Calculated properties

| Crystal | Symmetry | Theory | ΔEf [eV atom⁻¹] |
|---|---|---|---|
| monoclinic Rh4Ir5Pt | No. 12 | r2SCAN | -0.02 |
| Ta3Nb4V | P4/mmm | r2SCAN | 0.01 |
| CsH2AsO3S | Cm | r2SCAN | -1.26 |
| rhombohedral CaRh2PdGa4 | No. 166 | r2SCAN | -0.62 |